First-principles data

At the PET-OMat-S (machine-learned potential) level, Hf2RuNi (P4/mmm) shows a minimum optical phonon frequency ω_min at the Γ point (imaginary modes negative) of 78.10 cm^-1. According to r2SCAN+D3(BJ), Al₂Se₅ (C2/m, #12) (-1% uniaxial strain along [010]) has a longest center-to-vertex distance in the Se coordination polyhedron of 2.663 Å and a mean transverse strain ε_trans of 0.255 %. According to DFT-PBEsol, Mg2NbPd3 (P4/mmm) has a cell volume per atom of 16 Å³ per atom. According to MACE-MPA-0 (machine-learned potential), BiBa₂KO₅ (Immm, #71) has a Voigt–Reuss–Hill shear modulus of 28.76 GPa, a modulus of elasticity (Hill average) of 75.26 GPa, a polycrystalline Poisson's ratio ν (Hill average) of 0.308, a polycrystalline P-wave velocity of 4.308 km/s, a vt (polycrystal) of 2.267 km/s and a Debye temperature derived from elastic moduli of 278.6 K. According to mBEEF, Fe₂YGeSi (I4mm, #107) (-0.75% biaxial strain in the (001) plane) (remark: doubtful: it relaxed to a cell whose proportions differ from the given one's by over 8%) has a total magnetic moment per atom of 1.0 μ_B/atom. According to PET-MAD-S 1.6 (machine-learned potential), HfAsP (P4/nmm) (remark: without LO-TO splitting) has a highest phonon wavenumber at q = 0 (without LO–TO splitting) of 319 cm^-1. At the hybrid DFT (HSE06) level, TaRhCo4 (F-43m) shows a total magnetic moment per atom of 1.3 μ_B/atom. According to HSEsol, AlSc₄CuTe₈ (P4̄2m, #111) has a cell volume per atom of 34 Å³ per atom.